{"compound": "Al3Hf", "space_group": "I4/mmm", "system": "free-standing 2.96 nm thick (101) film, D022 structure, 33 atomic layers, both faces Al-terminated and cut 0.90 Å above the next Al layer, 300 K, current along [010]", "method": "RPBE on rescaled r²SCAN geometries", "remark": "not checked against measurements; partly reconstructed from the ideal cut", "ballistic conductance per width [G₀/nm]": 15.9, "ballistic conductance per cross-sectional area [×10¹⁵ S/m²]": 0.410, "ratio to the bulk's ballistic conductance per area": 0.804, "ratio to the bulk's conductivity (at the same constant relaxation time)": 0.678}
{"compound": "AuAl₂", "space_group": "Fm-3m", "system": "freestanding 0.42 nm (110) film, at 300 K, for charge transport in the [1-10] direction in a slab of 2 atomic planes", "method": "PBEsol on rescaled r²SCAN geometries", "remark": "not checked against measurements", "ballistic conductance per width [G₀/nm]": 3.37, "ballistic conductance per cross-sectional area [×10¹⁵ S/m²]": 0.615, "ratio to the bulk's ballistic conductance per area": 0.857, "ratio to the bulk's conductivity (at the same constant relaxation time)": 0.682}
{"compound": "CoSi", "space_group": "P2₁3", "system": "freestanding 1.75 nm (100) film, thickness: 32 atomic layers, both terminations: Co/Si, cut 0.87 Å above the next Co/Si layer, top-face adsorbate: O (ordered, 5.2 atoms/nm²), T: 300 K, current: in-plane <100> axis of higher conductance", "method": "RPBE on rescaled r²SCAN geometries", "remark": "not checked against measurements", "ballistic conductance per width (Fermi level shifted by -0.2 eV) [G₀/nm]": 4.84, "ballistic conductance per width (Fermi level shifted by -0.1 eV) [G₀/nm]": 4.14, "ballistic conductance per width (Fermi level shifted by +0.1 eV) [G₀/nm]": 4.03, "ballistic conductance per width (Fermi level shifted by +0.2 eV) [G₀/nm]": 4.12}
{"compound": "TaP", "space_group": "I41md", "system": "free-standing 3.04 nm thick (112) film, 28 atomic layers, unlike faces with the top one Ta-terminated, 300 K, current along [1-10]", "method": "r²SCAN", "remark": "not checked against measurements; magnetic here, unlike the bulk, perhaps spuriously; functionals differ widely on its moments", "ballistic conductance per width (Fermi level shifted by -0.2 eV) [G₀/nm]": 2.79, "ballistic conductance per width (Fermi level shifted by -0.1 eV) [G₀/nm]": 2.71, "ballistic conductance per width (Fermi level shifted by +0.1 eV) [G₀/nm]": 3.79, "ballistic conductance per width (Fermi level shifted by +0.2 eV) [G₀/nm]": 4.89}